1. monoclinic Cs$_{2}$TiF$_{2}$I$_{4}$ [C2/m, monoclinic], keeping the Cs$_{2}$TiF$_{2}$Br$_{4}$ lattice: HSEsol onset of strong absorption (10 per μm) 1.697 eV, reflectance at 589 nm 15.54 %, refractive index at 589 nm 2.162, extinction coefficient at 589 nm 0.491, refractive index at 193 nm 2.125, extinction coefficient at 193 nm 0.292
2. tetragonal AgInSe$_{2}$, uniaxially strained by +2.4% along [001], zero transverse strain: evGW0@r²SCAN onset of strong absorption (10 per μm) 2.084 eV, reflectance at 589 nm 25.27 %, refractive index at 589 nm 2.934, extinction coefficient at 589 nm 0.479, refractive index at 193 nm 2.411, extinction coefficient at 193 nm 1.696; vs experiment: unstrained AgInSe2 (chalcopyrite, I-42d): refractive index 2.62 (at 10600 nm)
3. rhombohedral La$_{2}$PbI$_{2}$ [R$\bar{3}$m, rhombohedral], +1% biaxial strain in (001), no Poisson relaxation: M05-2X onset of strong absorption (10 per μm) 3.080 eV, reflectance at 589 nm 21.83 %, refractive index at 589 nm 2.754, extinction coefficient at 589 nm 0.000, refractive index at 193 nm 2.520, extinction coefficient at 193 nm 1.630
4. orthorhombic SrCa$_{2}$TeN$_{4}$ [Pmn2$_{1}$, orthorhombic]: mBJ onset of strong absorption (10 per μm) 4.513 eV, reflectance at 589 nm 12.13 %, refractive index at 589 nm 2.069, extinction coefficient at 589 nm 0.000, refractive index at 193 nm 2.548, extinction coefficient at 193 nm 1.324
5. rhombohedral RaPtCl$_{6}$ [R$\bar{3}$m, rhombohedral], biaxially strained by -0.75% in the (0001) plane: DFT-PBEsol onset of strong absorption (10 per μm) 2.311 eV, reflectance at 589 nm 23.67 %, refractive index at 589 nm 2.875, extinction coefficient at 589 nm 0.228, refractive index at 193 nm 1.886, extinction coefficient at 193 nm 0.363
6. WZ GaAs, shear strain of +3.6% between the [0001] and [1$\bar{1}$00] directions: DFT-HSE06 onset of strong absorption (10 per μm) 2.782 eV, reflectance at 589 nm 30.23 %, refractive index at 589 nm 3.435, extinction coefficient at 589 nm 0.152, refractive index at 193 nm 1.922, extinction coefficient at 193 nm 2.906; vs experiment: unstrained GaAs (F-43m): refractive index 3.3 (298 K)
7. orthorhombic K$_{2}$Au$_{2}$HfTe$_{4}$ [C222, orthorhombic]: DFT-r2SCAN onset of strong absorption (10 per μm) 1.796 eV, reflectance at 589 nm 36.53 %, refractive index at 589 nm 3.706, extinction coefficient at 589 nm 1.099, refractive index at 193 nm 1.883, extinction coefficient at 193 nm 1.884
8. orthorhombic TiPtO$_{4}$ [Cmmm, orthorhombic]: r²SCAN+D3(BJ) onset of strong absorption (10 per μm) 2.302 eV, reflectance at 589 nm 30.26 %, refractive index at 589 nm 3.432, extinction coefficient at 589 nm 0.201, refractive index at 193 nm 2.298, extinction coefficient at 193 nm 1.563
9. Ni2In-type SrF$_{2}$ [P6$_{3}$/mmc, hexagonal], 6 GPa: B3LYP onset of strong absorption (10 per μm) 9.895 eV, reflectance at 589 nm 4.461 %, refractive index at 589 nm 1.536, extinction coefficient at 589 nm 0.000, refractive index at 193 nm 1.614, extinction coefficient at 193 nm 0.000; vs experiment: SrF2 (Fm-3m) at ambient pressure: refractive index 1.459 (at 300 nm)
10. Cs3TlF6 [I4/mmm]: DD-RSH-CAM onset of strong absorption (10 per μm) 9.432 eV, reflectance at 589 nm 2.872 %, refractive index at 589 nm 1.408, extinction coefficient at 589 nm 0.000, refractive index at 193 nm 1.469, extinction coefficient at 193 nm 0.000
11. rhombohedral Zn$_{3}$Al$_{2}$S$_{5}$Se [R3, rhombohedral]: revPBE0 onset of strong absorption (10 per μm) 5.176 eV, reflectance at 589 nm 14.50 %, refractive index at 589 nm 2.230, extinction coefficient at 589 nm 0.000, refractive index at 193 nm 3.287, extinction coefficient at 193 nm 0.810
12. Cu2ZnSnS4 [Pmn21], at 8 GPa: DFT-r2SCAN onset of strong absorption (10 per μm) 2.265 eV, reflectance at 589 nm 26.12 %, refractive index at 589 nm 3.036, extinction coefficient at 589 nm 0.385, refractive index at 193 nm 2.499, extinction coefficient at 193 nm 1.732; vs experiment: Cu2ZnSnS4 (I-4) at ambient pressure: refractive index 2.694 (at 1549.8 nm, 300 K, spectroscopic ellipsometry)
13. rhombohedral TlAgMnSnI$_{6}$ [R3, rhombohedral]: DFT-r2SCAN onset of strong absorption (10 per μm) 2.477 eV, reflectance at 589 nm 24.09 %, refractive index at 589 nm 2.928, extinction coefficient at 589 nm 0.001, refractive index at 193 nm 1.539, extinction coefficient at 193 nm 1.222
14. orthorhombic InS [Pnnm, orthorhombic], shear strain of +2.25% between the [010] and [100] directions: DFT-PBEsol onset of strong absorption (10 per μm) 1.767 eV, reflectance at 589 nm 36.09 %, refractive index at 589 nm 3.923, extinction coefficient at 589 nm 0.565, refractive index at 193 nm 1.746, extinction coefficient at 193 nm 2.199
15. tetragonal Pb$_{2}$AlTaO$_{6}$ [P4/mmm, tetragonal]: MS2 onset of strong absorption (10 per μm) 3.471 eV, reflectance at 589 nm 21.98 %, refractive index at 589 nm 2.765, extinction coefficient at 589 nm 0.010, refractive index at 193 nm 2.144, extinction coefficient at 193 nm 2.123
16. cubic CaZrPb$_{2}$O$_{6}$ [F$\bar{4}$3m, cubic]: DFT-r2SCAN onset of strong absorption (10 per μm) 3.969 eV, reflectance at 589 nm 16.91 %, refractive index at 589 nm 2.397, extinction coefficient at 589 nm 0.000, refractive index at 193 nm 2.196, extinction coefficient at 193 nm 1.386
17. monoclinic Pb$_{2}$Hf$_{2}$ZrO$_{8}$ [C2/m, monoclinic], 5 GPa: DFT-PBEsol onset of strong absorption (10 per μm) 3.782 eV, reflectance at 589 nm 17.24 %, refractive index at 589 nm 2.420, extinction coefficient at 589 nm 0.000, refractive index at 193 nm 2.307, extinction coefficient at 193 nm 1.622
18. orthorhombic BaPbAl$_{4}$Se$_{4}$Te$_{4}$ [C222, orthorhombic], keeping the BaCaAl$_{4}$Se$_{4}$Te$_{4}$ lattice: evGW0@r²SCAN onset of strong absorption (10 per μm) 3.252 eV, reflectance at 589 nm 22.50 %, refractive index at 589 nm 2.805, extinction coefficient at 589 nm 0.000, refractive index at 193 nm 2.071, extinction coefficient at 193 nm 2.058
19. monoclinic ZnN$_{6}$ [C2, monoclinic]: DFT-PBEsol onset of strong absorption (10 per μm) 3.872 eV, reflectance at 589 nm 13.01 %, refractive index at 589 nm 2.129, extinction coefficient at 589 nm 0.000, refractive index at 193 nm 0.730, extinction coefficient at 193 nm 1.750
20. TlAgMnSnCl6 [R3]: DFT-HSE06 onset of strong absorption (10 per μm) 4.467 eV, reflectance at 589 nm 11.67 %, refractive index at 589 nm 2.038, extinction coefficient at 589 nm 0.000, refractive index at 193 nm 2.232, extinction coefficient at 193 nm 0.791
21. trigonal ZnO [P3m1, trigonal], -2.4% strain applied along the [11$\bar{2}$0] axis: DD-RSH-CAM onset of strong absorption (10 per μm) 3.461 eV, reflectance at 589 nm 9.666 %, refractive index at 589 nm 1.902, extinction coefficient at 589 nm 0.000, refractive index at 193 nm 1.846, extinction coefficient at 193 nm 0.326; vs experiment: unstrained ZnO (phase not stated): refractive index 1.99 (powder, pigment, direction-averaged)
22. monoclinic BaSrLaBiO$_{6}$ [Cm, monoclinic], keeping the BaSrLaTaO$_{6}$ lattice: B1WC onset of strong absorption (10 per μm) 4.506 eV, reflectance at 589 nm 11.76 %, refractive index at 589 nm 2.044, extinction coefficient at 589 nm 0.000, refractive index at 193 nm 2.188, extinction coefficient at 193 nm 0.083
23. N [P63/mmc], at 1.5 GPa: r²SCAN+rVV10 onset of strong absorption (10 per μm) 8.072 eV, reflectance at 589 nm 3.382 %, refractive index at 589 nm 1.451, extinction coefficient at 589 nm 0.000, refractive index at 193 nm 1.599, extinction coefficient at 193 nm 0.000; vs experiment: N2 (solid) at ambient pressure: refractive index 1.22 (at 488 nm, 60 K)
24. cubic HF [Fm$\bar{3}$m, cubic], 1.5 GPa: r²SCAN+rVV10 onset of strong absorption (10 per μm) 4.615 eV, reflectance at 589 nm 12.14 %, refractive index at 589 nm 2.069, extinction coefficient at 589 nm 0.000, refractive index at 193 nm 2.585, extinction coefficient at 193 nm 0.784